First-principles data

Mn4OF6 [Ccce] was studied in PBE+U, where its a equals 10.28 Å, its b-axis lattice constant equals 10.29 Å and its unit cell dimension c equals 5.234 Å.

FeCo2Pd [P4mm] (+3.6% biaxial strain in the (110) plane) was studied in PBE, where its a equals 2.624 Å, its unit cell dimension c equals 7.375 Å, its calculated density equals 9.189 g/cc, its average nearest-neighbor distance equals 2.484 Å, its shortest bond length from Fe to its first coordination sphere equals 2.508 Å and its maximum first-shell bond length around iron equals 2.783 Å.

Within PBEsol, ferroelectric LiNbO3 [R3c] is found to have an a of 5.133 Å, a unit cell dimension c of 13.81 Å, a calculated density of 4.673 g/cc, an average nearest-neighbor distance of 1.917 Å, a shortest bond length from Li to its first coordination sphere of 2.051 Å and a maximum first-shell bond length around lithium of 2.238 Å. When it is measured, a = 5.15, c = 13.864 Å (single crystal, 298 K, congruent composition) and the density is 4.64 g/cm³ (trigonal, X-ray density).

Within LDA, Ni2Al [P-3m1] (-1% biaxial strain in the (11-20) plane) is found to have an a of 3.916 Å, a unit cell dimension c of 4.810 Å, a calculated density of 7.442 g/cc, an average nearest-neighbor distance of 2.354 Å, a shortest bond length from Ni to its first coordination sphere of 2.328 Å and a maximum first-shell bond length around nickel of 2.908 Å.

ordered Hf0.25Zr0.75O2 [Amm2] (at 15 GPa) was studied in PBE, where its a equals 3.546 Å, its b-axis lattice constant equals 7.091 Å, its unit cell dimension c equals 10.16 Å, its calculated density equals 7.542 g/cc, its average nearest-neighbor distance equals 2.071 Å and its shortest bond length from O to its first coordination sphere equals 2.062 Å.

nickeline (NiAs) [P63/mmc] (at 2.5 GPa) was studied in PBEsol, where its a equals 3.582 Å, its unit cell dimension c equals 4.921 Å, its calculated density equals 8.115 g/cc, its average nearest-neighbor distance equals 2.406 Å, its shortest bond length from Ni to its first coordination sphere equals 2.406 Å and its maximum first-shell bond length around nickel equals 2.461 Å. When NiAs (NiAs type (B8), P63/mmc) at ambient pressure is measured, a = 3.638, c = 5.059 Å. When NiAs (nickeline, P63/mmc) at ambient pressure is measured, the density is 7.78 g/cm³ (specific gravity).

Within PBE, ordered Na2Si0.5Ge0.5O3 [Cm] (at 6 GPa) is found to have an a of 6.080 Å, a b-axis lattice constant of 10.58 Å, a unit cell dimension c of 4.774 Å, a calculated density of 3.123 g/cc, an average nearest-neighbor distance of 1.863 Å and a shortest bond length from Na to its first coordination sphere of 2.223 Å.

TaVSn2S6TeSe [P3m1] (+0.8% biaxial strain in the (0001) plane) was studied in rVV10, where its a equals 3.656 Å, its unit cell dimension c equals 24.24 Å, its calculated density equals 5.138 g/cc, its average nearest-neighbor distance equals 2.576 Å, its shortest bond length from S to its first coordination sphere equals 2.379 Å and its maximum first-shell bond length around sulfur equals 2.605 Å.

Within PBE, Sn2Ge5Si5 [P3m1] is found to have an a of 4.091 Å, a unit cell dimension c of 20.10 Å, a calculated density of 4.223 g/cc and an average nearest-neighbor distance of 2.468 Å.

Hg3Bi2 [P-3m1] was studied in PBE (remark: doubtful), where its a equals 4.455 Å and its unit cell dimension c equals 9.972 Å.

WTiV2O8 [P2/m] (at 2 GPa) was studied in PBE, where its a equals 4.677 Å, its b-axis lattice constant equals 2.898 Å, its unit cell dimension c equals 9.354 Å, its calculated density equals 6.046 g/cc, its average nearest-neighbor distance equals 1.935 Å and its shortest bond length from V to its first coordination sphere equals 1.901 Å.

Within PBEsol, Be2Zn2STe3 [Cm] (+2% biaxial strain in the (001) plane) is found to have an a of 13.37 Å, a b-axis lattice constant of 4.093 Å, a unit cell dimension c of 6.886 Å, a calculated density of 5.053 g/cc, an average nearest-neighbor distance of 2.349 Å and a shortest bond length from Be to its first coordination sphere of 2.131 Å.